DFT results

Calculations on AuLaO2 (space group R-3m, rhombohedral) (+0.5% isotropic strain within the (0001) plane) with HSE yield a strain along the (0001) plane normal of -0.360 %.
With r²SCAN, we obtain for ClCsO6Ti (space group P312, trigonal) (+2.4% isotropic strain within the (0001) plane) a strain along the (0001) plane normal of -1.190 %.
Calculations on F3Li3MoO3 (space group R3, rhombohedral) (+1% isotropic strain within the (0001) plane) with r²SCAN yield a strain along the (0001) plane normal of -0.489 %.
Calculations on Ni5Pt (space group P-6m2, hexagonal) (-1.5% isotropic strain within the (0001) plane) with GGA-PBEsol yield a strain along the (0001) plane normal of 1.340 %.
With r²SCAN, we obtain for alpha-AgGaO2 (space group R-3m, rhombohedral) (-2% isotropic strain within the (0001) plane) a strain along the (0001) plane normal of 0.715 %.
Calculations on ScIn2AlN4 (space group R3m) (+1% biaxial strain in the (0001) plane) with GGA-PBEsol yield a strain along the (0001) plane normal of -0.481 %.
Calculations on O2SSc2 (space group P-3m1, trigonal) (+3% isotropic strain within the (0001) plane) with r²SCAN yield a strain along the (0001) plane normal of -2.238 %.
With r²SCAN, we obtain for Al3AsSb2 (space group P3m1, trigonal) (-1.6% isotropic strain within the (0001) plane) a strain along the (0001) plane normal of 0.822 %.
With r²SCAN, we obtain for AcLi2NaP2 (space group P-3m1, trigonal) (-3% isotropic strain within the (0001) plane) a strain along the (0001) plane normal of 1.660 %.
Calculations on ZrS2 (space group R-3m) (-1% biaxial strain in the (0001) plane) with r2SCAN+D3(BJ) yield a strain along the (0001) plane normal of 0.496 %.
With r2SCAN+D3(BJ), we obtain for HfSn2Te6 (space group P-3m1, trigonal) (+2% isotropic strain within the (0001) plane) a strain along the (0001) plane normal of -2.562 %.
Calculations on Al5As3InP3 (space group P3m1, trigonal) (-2% isotropic strain within the (0001) plane) with HSE yield a strain along the (0001) plane normal of 1.062 %.